DFT results

## polar orthorhombic (Pca21) ZrO2 with Ca on 3.12% of the cation sites and compensating vacancies on 1.56% of the O sites, (111)-oriented film at +3% biaxial strain, single Zr31CaO63 special quasirandom structure
DFT-LDA results
remark: not checked against measurements
lattice constant a: 5.264 Å
cell length b: 5.084 Å
c lattice parameter: 5.092 Å

## atomic Si adsorbed on Mo(110) precovered with 10.7 O per nm², 1.12 nm² cell
optB88-vdW//rev-vdW-DF2 results
remark: the same calculation in rev-vdW-DF2 missed its lab check on clean surfaces; the layer has a lower arrangement that the search missed
formation energy w.r.t. SiH4(g) + H2(g): -0.31 eV
change in adsorption energy relative to the clean surface (positive = weaker binding): 0.74 eV

## reaction Rh(cod)(Cp)* → Rh(cod)* + (Cp)* on Rh(211), cod: 1,5-cyclooctadiene
harmonic transition-state theory on RPBE//rev-vdW-DF2 results
log10 of the reverse reaction rate per site in s⁻¹ at unit coverages and 300 °C: -8.5
reactive sticking coefficient at 300 °C (log10): -7.3

## antiparallel bilayer of GaS on H-MoTe2 midway between AbA BaaB and AbA CbbC stacking, site letters run upward, cations lowercase and anions uppercase, layers constrained to equal in-plane lattice constants
DFT-LDA results
remark: not checked against measurements
energy relative to AbA BaaB stacking: 24.70 meV per unit cell
vertical distance between the nearest atomic planes of adjacent layers: 3.365 Å
electrostatic potential jump from the vacuum below to the vacuum above: 3.4 mV

## orthorhombic nickel monosilicide (NiSi) in Pnma, Cu diffusion by exchange with a vacancy, Si sublattice, paired with V_Si, lattice parameters b < a < c
r2SCAN meta-GGA results
remark: not checked against measurements; activation energies built on it missed their lab check
migration barrier E_m (∥ [010]): 1.05 eV
upper limit on the migration energy for diffusion in all three dimensions: 1.50 eV
E_saddle,max (solute hops) − E_min (solute–vacancy pair): 0.55 eV

## B-Nb2O5 in C2/c, P on Nb's site
HSE06 hybrid DFT results
P–O nearest-neighbour bond length for charge -2: 1.58 Å
P off-site displacement, q = -2: 0.48 Å

## SiH3CH3/CoSi(100) with mixed Co/Si termination
detailed balance with unit sticking on r2SCAN+rVV10//rev-vdW-DF2 results
remark: the same calculation in rev-vdW-DF2 missed its lab check on binding energies; the slab's lower magnetic state isn't used
log10 k_des(200 °C) in s⁻¹: 1.2
log10 k_des(300 °C) in s⁻¹: 3.8
log10 k_des(400 °C) in s⁻¹: 5.6

## bare W(110), ZrCl4 adsorbed on a full inhibitor layer of (dimethylamino)trimethylsilane (bound by SiMe3(NMe2) → SiC5H14N* + ½ H2; 2.0 per nm²), less one molecule per cell,, 1.48 nm² cell
r2SCAN+rVV10 results
remark: not checked against measurements
molecular ΔE_ads (negative for binding): -3.92 eV